ωB97X-D3(BJ) run on protonolysis reaction NbF2I3(g) + HI(g) → NbFI4(g) + HF(g) finished: reacting Nb-F bond length in reactant 1 = 1.86 Å, Mayer bond order (MBO) of the reactive Nb–F bond in the first reactant = 1.00, net charge on the Nb atom in reactant 1 by Hirshfeld partitioning = 0.66 e, internuclear distance of the reacting H–I bond in the second reactant = 1.61 Å, Mayer bond index for the H-I bond that reacts in the second reactant = 0.99